* underdense amorphous InGaZnO4 of density 5.24 g/cm³, O atom (bonded to 1 In and 2 Zn; to 2 In and 2 Zn without the defect; 1.67 Å from the defect) at interstitial H (charge -1; as a hydroxyl; nearest metals Ga at 2.5 Å, Zn at 2.5 Å, In at 2.7 Å, Zn at 3.0 Å and In at 3.1 Å): HSE06 on r2SCAN geometries (remark: such values missed their lab check; a learned potential made the glass; it may ionize in a larger cell; metals trap two of the electrons, and in HSE06 such forms are almost never as stable as charge +1; includes a lasting rearrangement of the glass) quadrupole coupling C_Q of ¹⁷O 2.66 MHz